Calculated properties

rVV10 run on Sb2Se2Te in R3m, Ta substituting for Sb (next to 6 Se), 1 in 14 finished: theoretical widest band gap in the vicinity of the Fermi level = 0.333 eV, theoretical energy separation between the highest filled and lowest empty states = 0.000 eV
PBEsol run on NbRhCoGa in I-4m2, Sn substituting for Ga, 20% Sn finished: average DOS within approximately ±0.4 eV of the Fermi level = 0.630 states/eV per atom
PBEsol+D3 run on monoclinic Hg8CdMgS8Se2 in C2, monoclinic (remark: doubtful: it includes the strain energy of another functional's geometry) finished: formation energy per atom = -0.52 eV atom⁻¹
r2SCAN run on rhombohedral HfSr4O6 in R-3c, rhombohedral, neutral Sr vacancy (8-fold site), simulation box of 44 atoms finished: theoretical widest band gap in the vicinity of the Fermi level = 4.050 eV, theoretical energy separation between the highest filled and lowest empty states = 0.024 eV
BLYP run on monoclinic wolframite NbScO4, Hf on the Sc site, 1 in every 4 substituted (remark: doubtful: it includes the strain energy of another functional's geometry) finished: ΔE_sub = 1.07 eV
BEEF-vdW run on orthorhombic TiZr2N in Immm, orthorhombic, (100) face, 9.9 Å thick film finished: E_vac − EF = 3.12 eV
rVV10 run on monoclinic PtHf2S3Se3 in Cm, monoclinic finished: average volume per atom = 22.9 A^3/atom
r²SCAN+rVV10 run on monoclinic NiIrCa in C2/m, monoclinic, neutral antisite Ir on the Ni sublattice, 36-atom host supercell, chemical potentials taken from the elemental phases (remark: doubtful: it includes the strain energy of another functional's geometry) finished: defect formation enthalpy ΔHf = -0.55 eV
PBEsol run on orthorhombic AlIn5As3Sb3 in Amm2, orthorhombic finished: cell length a = 17.36 Å, unit-cell edge length b = 5.724 Å, c = 5.902 Å, D_calc = 6.747 g/cm3, mean nearest-neighbor separation = 2.792 Å, shortest interatomic distance = 2.702 Å
optB88-vdW run on trigonal HfLi2Br6 in P-31m, trigonal, neutral F interstitial, simulation box of 27 atoms finished: total spin moment per cell = 1 μ_B, largest on-site spin moment = 0.479 μ_B
PBEsol run on TiGa2Al3 in P-4m2 finished: average volume per atom = 16.4 A^3/atom
HSE06 run on Hf3Si, (111)-oriented film, ca. 7 Å thick, outermost hafnium exchanged for nickel finished: theoretical band gap Eg = 0.00 eV
HSE06 run on tetragonal TiZr2HfO8 in P-42m, tetragonal, neutral interstitial Zr, simulation box of 24 atoms finished: theoretical widest band gap in the vicinity of the Fermi level = 3.023 eV, theoretical energy separation between the highest filled and lowest empty states = 1.108 eV
HSE06 run on cubic PdPt6Mg in Fm-3m, cubic, Al on the Mg site, 1 in every 4 substituted finished: ΔE_sub = -0.30 eV
N12 run on cubic InCoMn2 in F-43m, cubic, neutral antisite In on the Mn sublattice (next to 4 Co and 4 Mn), 32-atom host supercell, chemical potentials taken from the elemental phases (remark: doubtful: it includes the strain energy of another functional's geometry) finished: defect formation enthalpy ΔHf = 0.65 eV
r2SCAN run on orthorhombic AuAg3La4Si4 in Imm2, orthorhombic finished: formation energy per atom = -0.70 eV atom⁻¹